zinc-blende aluminium phosphide (space group F-43m, no. 216), Cr_Al center, within the relaxation time approximation at 300 K, 1 × 10^20 defects per cm^3, each with charge +1 and 2 unpaired electrons, no scattering by free carriers by HSE06 (partly with r2SCAN force constants) + T-matrix and Boltzmann transport (remark: the same calculation in r2SCAN missed its lab check on dopants that give free carriers; the defect's scattering is probably a little low; leaves out scattering by the defect's spin or reorientation) => frequency below which phonons contribute 50% of κL 2.4 THz, phonon mean-free-path threshold below which 50% of heat conduction occurs 310 nm
wurtzite zinc(II) oxide (space group P6_3mc, no. 186), Br_O center, q = +1, defect density 1×10²⁰ cm⁻³, RTA at 300 K, without phonon-carrier scattering by PBEsol (partly with r2SCAN force constants) + T-matrix and Boltzmann transport (remark: the same calculation in r2SCAN missed its lab check on dopants that give free carriers; the defect's scattering is probably a little low) => frequency below which phonons contribute 50% of κL 1.8 THz, phonon mean-free-path threshold below which 50% of heat conduction occurs 90 nm
wurtzite AlN (space group P63mc), Ce on Al's site, neutral, 1 unpaired electron, 1e20 defects/cm³, 300 K, relaxation-time approximation by r2SCAN + T-matrix and Boltzmann transport (remark: this method missed its lab check; leaves out scattering by the defect's spin or reorientation) => frequency below which phonons contribute 50% of κL 6.7 THz, phonon mean-free-path threshold below which 50% of heat conduction occurs 48 nm
alpha-aluminium oxide (space group R-3c, no. 167), Se_O center, 1E20 defects/cm3 of charge +4, Se shifted off its lattice site (interstitial-like, adjacent vacancy), no phonon scattering by carriers, single-mode RTA, 300 K by r2SCAN + T-matrix and Boltzmann transport (remark: this method missed its lab check on dopants that give free carriers; the defect's scattering is probably a little low) => frequency below which phonons contribute 50% of κL 3.4 THz, phonon mean-free-path threshold below which 50% of heat conduction occurs 57 nm
4H-SiC (space group P63mc), K on C's site, 4H polytype, hexagonal (h) C site, charge +1, 2 unpaired electrons, no free-carrier scattering, 1e20 defects/cm³, 300 K, relaxation-time approximation by PBEsol (partly with r2SCAN force constants) + T-matrix and Boltzmann transport (remark: the same calculation in r2SCAN missed its lab check on dopants that give free carriers; the defect's scattering is probably a little low; leaves out scattering by the defect's spin or reorientation; from a small supercell, whose images affect the defect strongly; sensitive to a small gap between the defect's levels) => frequency below which phonons contribute 50% of κL 2.6 THz, phonon mean-free-path threshold below which 50% of heat conduction occurs 420 nm
zinc-blende gallium(III) antimonide, Cl_Sb center, q = +2, defect density 1×10²⁰ cm⁻³, RTA at 300 K, without phonon-carrier scattering by r2SCAN + T-matrix and Boltzmann transport (remark: this method missed its lab check on dopants that give free carriers; the defect's scattering is probably a little low; rough, as an atom is too loosely held to be harmonic) => frequency below which phonons contribute 50% of κL 1.6 THz, phonon mean-free-path threshold below which 50% of heat conduction occurs 30 nm
zinc-blende boron nitride, Al_i center, q = +1, defect density 1×10²⁰ cm⁻³, RTA at 300 K, without phonon-carrier scattering by PBEsol (partly with r2SCAN force constants) + T-matrix and Boltzmann transport (remark: the same calculation in r2SCAN missed its lab check on dopants that give free carriers; the defect's scattering is probably a little low; from a small supercell, whose images affect the defect strongly) => frequency below which phonons contribute 50% of κL 9.8 THz, phonon mean-free-path threshold below which 50% of heat conduction occurs 68 nm
w-indium(III) nitride, Si_In center, q = +1, defect density 1×10²⁰ cm⁻³, RTA at 300 K, without phonon-carrier scattering by PBEsol (partly with r2SCAN force constants) + T-matrix and Boltzmann transport (remark: the same calculation in r2SCAN missed its lab check on dopants that give free carriers; the defect's scattering is probably a little low; the host's gap nearly or wholly closes in this functional) => frequency below which phonons contribute 50% of κL 1.6 THz, phonon mean-free-path threshold below which 50% of heat conduction occurs 390 nm